* amorphous indium-zinc oxide (1:5 In:Zn), Zn atom (bonded to 4 O; 2.90 Å from the defect) at interstitial H (charge -1; as a hydroxyl; nearest metals Zn at 2.3 Å, Zn at 2.3 Å, Zn at 2.6 Å, In at 2.6 Å and In at 2.6 Å): DFT-r2SCAN (remark: such values missed their lab check; a learned potential made the glass; metals trap two of the electrons, and in HSE06 such forms are almost never as stable as charge +1) ⁶⁷Zn quadrupole coupling constant (C_Q) -8.4 MHz, electric field gradient asymmetry parameter 0.71
* amorphous Ga-Zn oxide (Ga:Zn = 1:2), Zn atom (bonded to 4 O; 2.61 Å from the defect) at interstitial H (charge +1; as a hydroxyl; nearest metals Zn at 2.5 Å, Ga at 2.5 Å, Zn at 2.6 Å, Zn at 2.9 Å and Zn at 3.1 Å): LAK on r2SCAN geometries (remark: such values missed their lab check; a learned potential made the glass) ⁶⁷Zn quadrupole coupling constant (C_Q) -31.4 MHz